DFT results

Compound	Space group	Case	Theory	Remark	Result
ordered SrMgZn₀.₅Hg₁.₅Si₂	Cm, no. 8	keeping the Sr₂Mg₂ZnCu₃Si₄ lattice	r²SCAN	-	mean density of states in a window of roughly ±0.4 eV centred on EF 0.148 states/eV per atom; GH 47.65 GPa; isotropic Young's modulus in the Voigt–Reuss–Hill (VRH) scheme 125.1 GPa; Voigt-Reuss-Hill Poisson ratio ν_VRH 0.312; longitudinal sound velocity vl (polycrystalline) 4.839 km s⁻¹; S-wave velocity of the polycrystalline material 2.528 km s⁻¹
ordered In₁.₅Al₀.₅O₃	R3, no. 146	P = 9 GPa	GGA-PBEsol	-	volume 11.0 Å³ per atom
Ta3NbW2C3	P3m1	-	LDA	-	mean density of states in a window of roughly ±0.2 eV centred on EF 0.361 states/eV per atom
Hf3Pt2NiAl3	P-62m	+2.4% uniaxial strain along [0001]	HSE	-	calculated band-gap energy 0.00 eV
ordered BaIrAl₃.₅In₀.₅	P2/m, no. 10	-	LDA	doubtful	mean density of states in a window of roughly ±0.4 eV centred on EF 0.333 states/eV per atom
urea (CH₄N₂O)	-	P = 3 GPa	MGGAC	-	conduction-band effective mass 0.74 m0
Cr₃AgSe₈	C2/m, no. 12	-	GGA-PBEsol	-	calculated density 5.540 g/cm3; mean nearest-neighbour distance 2.262 Å; length of lattice vector a 10.30 Å; b 6.978 Å; c 7.473 Å; angle β between the conventional lattice vectors a and c 90.89 deg
KU₂S₆	Immm, no. 71	-	LDA	doubtful: it includes the strain energy of another functional's geometry	heat of formation -1.30 eV atom⁻¹
Au2HgGeS4	Pmn21	-	MACE-MPA-0+D3(BJ) (machine-learned potential)	without LO-TO splitting	highest phonon wavenumber at q = 0 (without LO–TO splitting) 339 cm^-1
In2W3O12	Pbcn	+1.5% biaxial strain in the (001) plane	GGA-PBEsol	-	strain energy 1.617 meV/atom; average in-plane stress (tensile positive) 0.968 GPa
Ge₃SSe₃Te₂	P3m1, no. 156	-3.6% biaxial strain parallel to (0001)	HSE06+D3(BJ)	-	mean density of states in a window of roughly ±0.2 eV centred on EF 0.381 states/eV per atom
Sn₂TiPbO₆	P4mm, no. 99	-	GGA-PBEsol	-	volume 13.5 Å³ per atom